Calculated properties

Compound  System  Method  Remark  Change in work function on coating (the step in the vacuum level, with no band bending) [eV]
Al2O3(1-102) (α phase, clean surface)  ordered monolayer of the phosphonic acid C10H6F17O3P (R-PO(OH)2 → RPO3H* + H*, R = 1H,1H,2H,2H-perfluorodecyl, H* on a surface anion), 2.74 molecules per square nanometre, with 2 in the computational cell  optB88-vdW on rev-vdW-DF2 geometries  this kind of calculation missed its lab check; such changes were mostly too negative; protons moved, so the layer isn't quite the equation's product  0.79